A surface Ni atom (bonded to 6 Al and 4 Ni, and to Al of the adsorbate; 0.2 Å below the adsorbate-free surface's top heavy atom) beside intact adsorbed AlHMe2 on pristine NiAl(110) (coverage 1.08 per nm²) was studied in r²SCAN+rVV10 (remark: partly dissociated, with a bond stretched by over 18%), where its shortest bond length Ni-Al equals 2.39 Å, its longest bond length Ni-Al equals 2.50 Å, its shortest bond length Ni-Ni equals 2.81 Å, its longest bond length Ni-Ni equals 2.90 Å and its bond length Ni-Al (to the adsorbate) equals 2.55 Å.